Formula; Symmetry; Method; Result
strontium dysprosium molybdenum oxide Sr₂DyMoO₆; P2₁/c, monoclinic; r2SCAN+U; mean atomic spin moment of molybdenum including its induced spin density 1 μ_B
Ba2Pd4SnGe3; P-4m2; r2SCAN; "real part of the dielectric function at 633 nm -11; imaginary permittivity ε″ at 633 nm 12"